Computed values

2H-moly disulfide (P6<sub>3</sub>/mmc), Ta at an interstitial site | r2SCAN+rVV10 with HSE06 band edges (remark: a lower state may be missing) | zero-phonon energy for hole capture at a centre of charge +1 0.96 eV | Franck–Condon shift for hole capture at charge +1 0.06 eV | emission linewidth at 300 K for hole capture by the +1 charge state 0.13 eV